First-principles data

crystal, space group, case, theory, remark, result
Ag1 Se2 Te1, I4/mmm, -, DFT (PBE), -, cell volume per atom 24.0 Å³ per atom
O3-type NaCrS₂, -, "Ni_Cr defect, site fraction 1/7", DFT (PBEsol), -, net spin magnetization integrated over the cell 17 μ_B; largest on-site spin moment 2.647 μ_B
As2 Ta1, C2/m, -, PW91, doubtful: it includes the strain energy of another functional's geometry, formation energy per atom -0.42 eV per atom
tetragonal Fe₂B, I4/mcm, "neutral V_Fe defect, 24-atom supercell, B-rich conditions", DFT (PBEsol), -, E_f 1.73 eV
Br1 N1 Zr1, Pmmn, "2D form, number of layers: 1", PBE+D3(BJ), -, energy of cleavage 0.25 J/m^2
B4N3P, R-3m, "sheet, 2 layers", r2SCAN+D3(BJ), -, CBM depth below vacuum 2.92 eV
Al2 Ga1 Sb3, P3m1, "neutral V_Sb defect (next to 3 Al and 1 Ga), 24-atom cell, μi = μi(pure element)", SCAN, doubtful: it includes the strain energy of another functional's geometry, E_f 3.68 eV
Hf2Zr2Si4SeS3, I4mm, -, DFT (PBE), -, formation energy per atom -1.13 eV per atom
Si, -, "In_Si defect, site fraction 1/54", DFT (PBEsol), -, cell length a 5.456 Å; average bond length at the dopant site (4 nearest neighbors) 2.511 Å; relative change in mean atomic volume 1.032 %
Al3 B2 Ga1 N6, P31m, -, HSE06@PBE, -, theoretical largest energy gap near the Fermi level 5.276 eV; theoretical ε(lowest unoccupied) − ε(highest occupied) 5.276 eV
Mn1 S2, Pa-3, "(001) surface plane, 5.5 Å slab", DFT (PBE), -, average nearest-neighbor distance ⟨dNN⟩ 2.241 Å; slab thickness d between the centres of the outermost atoms 4.333 Å; shortest interatomic distance 2.232 Å
C1 Ge1 Si2, P3m1, "P_Si defect (3-fold site), site fraction 1/18", DFT (PBEsol), -, substitutional energy 1.01 eV